At the r²SCAN+SOC level, Cu2CrS4 in I-42m shows a spin-splitting energy ΔE (VB) of 0.00 meV and a spin-splitting energy ΔE (CB) of 0.00 meV.
At the r²SCAN+SOC level, C6H3ClF5N in P-1 shows a spin-splitting energy ΔE (VB) of 0.00 meV, a valence-band spin-splitting constant of 0.00 eV Å, a spin-splitting energy ΔE (CB) of 0.00 meV and a spin-splitting coefficient αCB of 0.00 eV Å.
At the r²SCAN+SOC level, Tl2Cu2Hf3Se8 in C2/m shows a spin-splitting energy ΔE (VB) of 0.00 meV, a valence-band spin-splitting constant of 0.00 eV Å, a spin-splitting energy ΔE (CB) of 0.00 meV and a spin-splitting coefficient αCB of 0.00 eV Å.
At the r²SCAN+SOC level, CsRbCl2F8 in I-4 shows a spin-splitting energy ΔE (VB) of 0.00 meV and a spin-splitting energy ΔE (CB) of 1 meV.
At the r²SCAN+SOC level, NaMg2RuH7 in P63/mmc shows a spin-splitting energy ΔE (VB) of 0.00 meV, a valence-band spin-splitting constant of 0.00 eV Å, a spin-splitting energy ΔE (CB) of 0.00 meV and a spin-splitting coefficient αCB of 0.00 eV Å.
According to r²SCAN+SOC, LiYBr4 in P2/m has a spin-splitting energy ΔE (VB) of 0.00 meV, a valence-band spin-splitting constant of 0.00 eV Å, a spin-splitting energy ΔE (CB) of 0.00 meV and a spin-splitting coefficient αCB of 0.00 eV Å.
At the r²SCAN+SOC level, SrLaAuSe2S in Cmcm shows a spin-splitting energy ΔE (VB) of 0.00 meV, a valence-band spin-splitting constant of 0.00 eV Å, a spin-splitting energy ΔE (CB) of 0.00 meV and a spin-splitting coefficient αCB of 0.00 eV Å.
According to r²SCAN+SOC, SrB4Se7 in Pmn21 has a spin-splitting energy ΔE (VB) of 3 meV and a spin-splitting energy ΔE (CB) of 0.00 meV.
At the r²SCAN+SOC level, K2CuHCl6 in P21/c shows a spin-splitting energy ΔE (VB) of 0.00 meV, a valence-band spin-splitting constant of 0.00 eV Å, a spin-splitting energy ΔE (CB) of 0.00 meV and a spin-splitting coefficient αCB of 0.00 eV Å.
At the r²SCAN+SOC level, BaCuSF (barium copper sulfide fluoride) in P4/nmm shows a spin-splitting energy ΔE (VB) of 0.00 meV, a valence-band spin-splitting constant of 0.00 eV Å, a spin-splitting energy ΔE (CB) of 0.00 meV and a spin-splitting coefficient αCB of 0.00 eV Å.
According to r²SCAN+SOC, GeTe2O6 in C2/c has a spin-splitting energy ΔE (VB) of 0.00 meV, a valence-band spin-splitting constant of 0.00 eV Å, a spin-splitting energy ΔE (CB) of 0.00 meV and a spin-splitting coefficient αCB of 0.00 eV Å.
According to r²SCAN+SOC, Rb2Ag2SeS in Amm2 has a spin-splitting energy ΔE (VB) of 0.00 meV, a spin-splitting energy ΔE (CB) of 0.00 meV and a spin-splitting coefficient αCB of 0.11 eV Å.